When the [Cr(C2H3O2)2(H2O)4]⁺ cation in water (octahedral, quartet, ligand bound by 2 carboxyl O; ligand, in any protonation state: acetate) is calculated with ωB97M-V/SMD//B3LYP-D4 with no outer waters, the Wiberg bond order of the Cr–O(carboxyl) bond is 0.43, the lowest Cr–OH2 Wiberg bond index is 0.31 and the max Wiberg BO for Cr–aqua bonds is 0.38.